{"compound": "Sr₃Fe₂O₄Cl₂", "space_group": "I4/mmm, tetragonal", "method": "DFT (r2SCAN)", "isotropic aggregate VS [km s⁻¹]": 3.042, "elastic Debye temperature θD [K]": 398.3}